GLLB-SC gives tetragonal Mg2Cd3TeS4 in I-4m2 a calculated Eg,dir − Eg (GLLB-SC) of 0.14 eV.

GLLB-SC predicts that Sb4SiS8 in F-43m has a calculated Eg,dir − Eg (GLLB-SC) of 0.53 eV.

GLLB-SC predicts that orthorhombic BaZnOS in Cmcm has a calculated Eg,dir − Eg (GLLB-SC) of 0.00 eV.

GLLB-SC gives rhombohedral Cs3Ag3As2 in R-3m a calculated Eg,dir − Eg (GLLB-SC) of 0.12 eV.